compound	theory	remark	forward barrier Ea,fwd, referenced to the adsorbed reactant [eV]
surface reaction CH₂CH(CH₂)O_ads → CH₂CHCH₂_ads + O_ads on single-crystal Mo(110)	optB88-vdW//rev-vdW-DF2	the same calculation in rev-vdW-DF2 missed its lab check	0.08
surface reaction CH₃C(C)C(C)CHCHCC_ads → CH₂C(C)C(C)CHCHCC_ads + H_ads on single-crystal Ru(0001)	optB88-vdW//rev-vdW-DF2	the same calculation in rev-vdW-DF2 missed its lab check	0.89